Simulation summary

SnBr4 (P21/c), at 2 GPa / DFT-LDA / hole conductivity effective mass (directional harmonic mean) 0.843 mₑ
MoWSe4, nanosheet / PBE0@PBE / E_vac − E_CBM 3.13 eV
magnesium tin nitride (MgSnN2) (P-4m2) / DFT (PBE) / mass density 4.978 g/cm³ / average nearest-neighbor distance ⟨dNN⟩ 2.099 angstrom / lattice parameter a 3.409 angstrom / unit-cell parameter c 4.909 angstrom / average distance from the Mg site to its 4 nearest neighbors 2.098 angstrom
Mg5S2Se2Te (I-4m2) / optB88-vdW (remark: without LO-TO splitting) / highest optical phonon frequency at Γ 355 cm-1
HfTiN (Cmmm), -3% biaxial strain in the (100) plane / DFT (PBE) / volume per atom 13.4 Å3/atom
MgCuSn (F-43m) / MS2 / DOS within ~0.2 eV of EF 0.333 states/eV per atom / Fermi velocity averaged over the Fermi surface 10.21 10⁵ m/s
CuW3Ti2 (C2), at 3 gigapascals / DFT-LDA / volume per atom 14.7 Å3/atom
FeNiSi2 (Pmn21), -1.5% biaxial strain in the (001) plane / DFT (PBEsol) (remark: doubtful: the gap is so narrow that the bands may be crossed or inverted) / calculated band gap 0.02 eV
SnSiO4 (F-43m) / GW (G0W0@PBE) / calculated band gap 5.69 eV
magnesium metavanadate (MgV2O6) (C2/m) / DFT (PBEsol) / average distance from the Mg site to its 4 nearest neighbors 2.101 angstrom
barium iron tantalate (Ba2FeTaO6) (P4/mmm), under biaxial strain of +1.5% in the (001) plane / DFT (PBE) (remark: not the ground state) / DOS within ~0.2 eV of EF 0.240 states/eV per atom / DOS spin polarization near EF -54.92 % / largest single-site spin moment (m_max) 3.612 Bohr magnetons / energy relative to the unstrained structure 5.162 meV per atom / average in-plane stress (tensile positive) 4.058 GPa
copper(II) selenide (CuSe) (F-43m) / SCAN / calculated band gap 0.00 eV
NbW (Cmmm) / PET-OMat-S (machine-learned potential) (remark: without LO-TO splitting) / highest optical phonon frequency at Γ 219 cm-1
Pb2Si3Ge5 (R3m) / DFT (PBE) / formation energy from the elements 0.21 eV atom⁻¹
Ni2B2O5 (P-1) / PBE+U / calculated gap between occupied and unoccupied bands at the sampled k-points (may overestimate the band gap, reported as 0 below 0.1 eV) 4.02 eV
Ti2Hf2VN5 (I4mm) / PET-OMat-S (machine-learned potential) / lowest optical phonon frequency at Γ (imaginary shown as negative) 81.03 cm-1